Calculated properties

According to r2SCAN with semicore states, a Ga atom (bonded to 5 O at 1.86 to 2.00 Å) in amorphous In-Ga-O with In:Ga = 1:5 (pristine, quenched model 7) (remark: such values missed their lab check; a learned potential made the glass; the sign means little, as η is near 1) has a ⁷¹Ga quadrupole coupling constant (C_Q) of -16.9 MHz.